DFT results

At the SevenNet-l3i5 (machine-learned potential) level, Hf2 Nb1 O8 Zr1 [Pmm2] (uniaxial strain ∥ [100]: -0.75%) shows an E_strain of 0.388 meV per atom and a uniaxial tensile stress (negative in compression) of -1.456 GPa.

According to PBE, CsBiF6 [R-3] (+1.8% shear strain between [1-100] and [0001]) has an E_strain of 0.067 meV per atom and a shear stress component of 0.056 GPa.

According to rev-vdW-DF2, Ge4S2SeTe [Pm] (+2% biaxial strain in the (001) plane, other dimensions held) (remark: doubtful) has an E_strain of 4.817 meV per atom.

According to PET-MAD-S 1.6 (machine-learned potential), K1 O2 Sc1 [R-3m] (uniaxial strain ∥ [1-100]: -1.5%) has an E_strain of 1.910 meV per atom and a uniaxial tensile stress (negative in compression) of -3.047 GPa.

At the PET-OMat-S (machine-learned potential) level, O3 S1 Zr2 [Pmm2] (ε_biax = -2% in the (001) plane) shows an E_strain of 8.424 meV per atom and a half-trace of the in-plane stress tensor (compression negative) of -3.963 GPa.

At the SevenNet-l3i5 (machine-learned potential) level, Fe5Co3 [Im-3m] (+1.6% biaxial strain in the (001) plane, other dimensions held) shows an E_strain of 3.488 meV per atom and a half-trace of the in-plane stress tensor (compression negative) of 2.011 GPa.

According to r2SCAN, Cd1 Mg1 Te4 Zn2 [Cm] (ε_biax = -1.5% in the (001) plane) has an E_strain of 2.993 meV per atom and a half-trace of the in-plane stress tensor (compression negative) of -0.979 GPa.

At the MACE-MPA-0 (machine-learned potential) level, Al2 As3 In4 N3 [Pmm2] (ε_biax = -3% in the (001) plane) (remark: doubtful: it relaxed to a cell whose proportions differ from the given one's by over 8%) shows an E_strain of 6.227 meV per atom and a half-trace of the in-plane stress tensor (compression negative) of -1.819 GPa.

According to PBE+D3(BJ), α-stannous oxide (+1.6% (001) biaxial strain, out-of-plane dimension fixed) has an E_strain of 4.177 meV per atom and a half-trace of the in-plane stress tensor (compression negative) of 2.631 GPa.

At the PET-OMAD-S (machine-learned potential) level, Ge2 Hf1 N4 [Pm] (ε_biax = +1.5% in the (010) plane) shows an E_strain of 5.739 meV per atom and a half-trace of the in-plane stress tensor (compression negative) of 4.437 GPa.

At the MACE-MPA-0 (machine-learned potential) level, Al2 Ga1 In2 P5 [Cm] (-3% (001) biaxial strain, out-of-plane dimension fixed) shows an E_strain of 25.75 meV per atom and a half-trace of the in-plane stress tensor (compression negative) of -6.299 GPa.

At the SevenNet-0 (machine-learned potential) level, Ag1 Au1 Bi2 K4 [C2/m] (ε_biax = -0.5% in the (100) plane) shows an E_strain of 0.125 meV per atom and a half-trace of the in-plane stress tensor (compression negative) of -0.112 GPa.

At the PBEsol level, rubidium hexafluoronickelate(IV) (Rb₂NiF₆) [Fm-3m] (ε_biax = +2% in the (001) plane) shows an E_strain of 0.704 meV per atom and a half-trace of the in-plane stress tensor (compression negative) of 0.650 GPa.

According to GFN1-xTB (tight binding), Ge1 Si3 Sn4 [Pmm2] (ε_biax = -1.2% in the (010) plane) has an E_strain of 2.409 meV per atom and a half-trace of the in-plane stress tensor (compression negative) of -1.166 GPa.

According to PBEsol, SnSiO4 [P2] (-4.5% uniaxial strain along [010]) has an E_strain of 2.931 meV per atom and a uniaxial tensile stress (negative in compression) of -1.267 GPa.

At the GFN1-xTB (tight binding) level, Al3 As4 Ga1 [P-3m1] (-3.6% (11-20) biaxial strain, out-of-plane dimension fixed) (remark: doubtful: it relaxed to a cell whose proportions differ from the given one's by over 8%) shows an E_strain of 27.06 meV per atom and a half-trace of the in-plane stress tensor (compression negative) of -7.837 GPa.